DFT results

compound  case  functional  remark  result
RhCl* → Rh* + Cl* on Rh(211)  -  r2SCAN+rVV10//rev-vdW-DF2  the same calculation in rev-vdW-DF2 missed its lab check; the slab's lower magnetic state isn't used  intrinsic activation energy of the surface step, from the adsorbed reactant 0.24 eV
the reaction CH3CC* → CH2CC* + H* on Al/Co-terminated CoAl(110)  -  RPBE//rev-vdW-DF2  -  intrinsic activation energy of the surface step, from the adsorbed reactant 1.15 eV
SiF$_2$CH$_3$ dissociation into CH$_3$ and SiF$_2$ on the Si-terminated (011) surface of PtSi (lattice axes b < a < c)  -  RPBE//rev-vdW-DF2  -  intrinsic activation energy of the surface step, from the adsorbed reactant 1.49 eV
H-transfer step from adsorbed NH$_2$NH to the Ir(111) surface, NH$_2$NH* → NH$_2$N* + H*  -  rev-vdW-DF2  this method missed its lab check  intrinsic activation energy of the surface step, from the adsorbed reactant 1.26 eV
the reaction SiCl2F* → SiCl2* + F* on Si-terminated C54-TiSi2(111)  -  rev-vdW-DF2  this method missed its lab check  intrinsic activation energy of the surface step, from the adsorbed reactant 0.44 eV
reaction cyclo[C(CH3)CH2CHCHCHCH]* → PhMe* + H* on Mo(110)  -  rev-vdW-DF2  this method missed its lab check  intrinsic activation energy of the surface step, from the adsorbed reactant 0.08 eV
CHNH$_2$* dissociation to CNH$_2$* + H* over Si-terminated TiSi(210) (lattice constants b < c < a)  -  r2SCAN+rVV10//rev-vdW-DF2  the same calculation in rev-vdW-DF2 missed its lab check  intrinsic activation energy of the surface step, from the adsorbed reactant 1.03 eV
the reaction CH2CHCHCH* → CH2CHCCH* + H* on Ru(10-15)  -  rev-vdW-DF2  this method missed its lab check  intrinsic activation energy of the surface step, from the adsorbed reactant 0.38 eV
reaction Al(CH3CH(CH2)CH3)3Cl* → Al(CH3CH(CH2)CH3)2Cl* + CH3CH(CH2)CH3* on Al-terminated γ-TiAl(110)  -  optB88-vdW//rev-vdW-DF2  the same calculation in rev-vdW-DF2 missed its lab check; only an estimate, as no saddle converged  intrinsic activation energy of the surface step, from the adsorbed reactant 0.35 eV
Rh(CH$_2$CHCH$_2$)$_2$* -> Rh(CH$_2$CHCH$_2$)(CH$_2$CHCH)* + H* on RhSi(011) with the MnP structure, Si-terminated, in the b < a < c setting  -  rev-vdW-DF2  this method missed its lab check  intrinsic activation energy of the surface step, from the adsorbed reactant 0.75 eV
the reaction Ti(NH3)I4* → Ti(NH3)I3* + I* on N/Ti-terminated TiN(100)  -  RPBE//rev-vdW-DF2  -  intrinsic activation energy of the surface step, from the adsorbed reactant 0.44 eV
surface reaction C$_2$H$_2$_ads → CHC_ads + H_ads on NiSi(010) terminated by both Ni and Si atoms (axis convention b < a < c)  -  RPBE//rev-vdW-DF2  -  intrinsic activation energy of the surface step, from the adsorbed reactant 1.54 eV; E$_{TS}$ − E(gas-phase reactant) -0.60 eV
Al(CH$_3$CH(CH$_3$)O)I2(ad) dissociation to Al(CH$_3$CH(CH$_3$)O)I(ad) + I(ad) over Al$_3$Ti(110) (Al termination)  -  RPBE//rev-vdW-DF2  -  intrinsic activation energy of the surface step, from the adsorbed reactant 0.10 eV; E$_{TS}$ − E(gas-phase reactant) -1.44 eV
the reaction CH3CC* → CH2CC* + H* on Si-terminated hexagonal MoSi2(10-11)  -  rev-vdW-DF2  this method missed its lab check  intrinsic activation energy of the surface step, from the adsorbed reactant 1.43 eV
CH$_2$C(CH$_2$)NCCHN dissociation into CH$_2$C(CH$_2$)NC and HCN on the Ni-terminated (100) surface of δ-Ni$_2$Si (lattice axes b < a < c)  -  RPBE//rev-vdW-DF2  -  intrinsic activation energy of the surface step, from the adsorbed reactant 1.16 eV
CH$_3$OH* dissociation to CH$_3$* + OH* on RuAl(100)-Al  -  rev-vdW-DF2  this method missed its lab check; a structure isn't fully relaxed  intrinsic activation energy of the surface step, from the adsorbed reactant 0.92 eV; E$_{TS}$ − E(gas-phase reactant) 0.15 eV
CH$_2$NH(a) → CHNH(a) + H(a) on the Si-terminated (110) face of Mo$_3$Si  -  rev-vdW-DF2  this method missed its lab check  intrinsic activation energy of the surface step, from the adsorbed reactant 0.86 eV; E$_{TS}$ − E(gas-phase reactant) -0.84 eV
surface reaction Ta(CH$_3$O)$_2$(NH$_3$)* → Ta(CH$_3$O)(NH$_3$)* + CH$_3$O* on the N termination of ε-phase TaN(10$\bar{1}$1)  -  RPBE//rev-vdW-DF2  -  intrinsic activation energy of the surface step, from the adsorbed reactant 0.86 eV
the reaction OH* → H* + O* on Ni(111)  -  RPBE//rev-vdW-DF2  -  intrinsic activation energy of the surface step, from the adsorbed reactant 1.05 eV
SiH$_3$SiHSiH$_3$* dissociation to SiH$_3$SiH* + SiH$_3$* on TaSi$_2$(10$\bar{1}$2)-Si  -  optB88-vdW//rev-vdW-DF2  the same calculation in rev-vdW-DF2 missed its lab check; an adsorbate has partly split; the saddle has no imaginary mode on a rigid slab; the saddle is mainly another motion than the bond's breaking; further bonds break past the saddle  intrinsic activation energy of the surface step, from the adsorbed reactant 0.40 eV
H-transfer step from adsorbed HN(CH$_3$)$_2$ to the Cu(111) surface, HN(CH$_3$)$_2$* → N(CH$_3$)$_2$* + H*  -  optB88-vdW//rev-vdW-DF2  the same calculation in rev-vdW-DF2 missed its lab check  intrinsic activation energy of the surface step, from the adsorbed reactant 1.64 eV; E$_{TS}$ − E(gas-phase reactant) 0.71 eV
H loss from adsorbed MoO$_2$(NH)Br to give MoO$_2$NBr* and H* on β-Mo$_2$N(001) with Mo/N termination  -  r2SCAN+rVV10//rev-vdW-DF2  the same calculation in rev-vdW-DF2 missed its lab check; the program warned about an electronic state  intrinsic activation energy of the surface step, from the adsorbed reactant 1.75 eV
reaction SiH2OC(CH3)(CHC(CH3)(O))* → SiHOC(CH3)(CHC(CH3)(O))* + H* on Sc/Si-terminated ScSi(010) (axes c < a < b)  -  r2SCAN+rVV10//rev-vdW-DF2  the same calculation in rev-vdW-DF2 missed its lab check; the program warned about an electronic state; the barrier may be too low, as DFT didn't follow the whole path  intrinsic activation energy of the surface step, from the adsorbed reactant 0.44 eV
surface step Al(Me-amd)(C$_2$H$_5$)$_2$(ads) → Al(Me-amd)(C$_2$H$_5$)(ads) + C$_2$H$_5$(ads) on the Al/Ni termination of NiAl(110)  Me-amd: N,N'-dimethylacetamidinate  r2SCAN+rVV10//rev-vdW-DF2  the same calculation in rev-vdW-DF2 missed its lab check  intrinsic activation energy of the surface step, from the adsorbed reactant 0.21 eV; E$_{TS}$ − E(gas-phase reactant) -1.43 eV
SiHCH$_2$CHCH$_2$ dissociation into CH$_2$CHCH$_2$ and SiH on the Si-terminated (011) surface of IrSi (lattice axes b < a < c)  -  r2SCAN+rVV10//rev-vdW-DF2  the same calculation in rev-vdW-DF2 missed its lab check  intrinsic activation energy of the surface step, from the adsorbed reactant 0.86 eV
cyclo[CCH$_2$CHCHCHCHCHCH]* → cyclo[CCHCHCHCHCHCHCH]* + H* on Al-terminated θ-CuAl$_2$(001)  -  optB88-vdW//rev-vdW-DF2  the same calculation in rev-vdW-DF2 missed its lab check  intrinsic activation energy of the surface step, from the adsorbed reactant 1.14 eV
splitting of the adsorbed amidinate complex Al(N(CH$_3$)$_2$)(Me-amd) into Al(Me-amd) and N(CH$_3$)$_2$ adsorbates on RhAl(110) terminated by aluminum and rhodium  Me-amd: N,N'-dimethylacetamidinate  r2SCAN+rVV10//rev-vdW-DF2  the same calculation in rev-vdW-DF2 missed its lab check  intrinsic activation energy of the surface step, from the adsorbed reactant 0.79 eV
elementary step SiCl$_3$OC(CH$_3$)(CHC(CH$_3$)(O))* → acac* + SiCl$_3$* over the Co/Si-terminated CoSi(100) slab  acac: acetylacetonate  optB88-vdW//rev-vdW-DF2  the same calculation in rev-vdW-DF2 missed its lab check; a lower, chelated state may have been missed; only an estimate, as no saddle converged  intrinsic activation energy of the surface step, from the adsorbed reactant 0.76 eV